According to HSE06, the (110) surface of CuNiYMg (space group F-43m) (4.6 Å film) has a calculated bandgap of 0.00 eV. According to HSE06, the (010) surface of Ga3In2P2Sb3 (space group Cm) (4.2 Å film) has a calculated bandgap of 1.98 eV. At the MS0 level, TiZrAg2Y2S8 (space group C2/m) shows a calculated bandgap of 0.61 eV. At the M08-SO level, InTlSrBaI6 (space group R3) shows a calculated bandgap of 5.60 eV.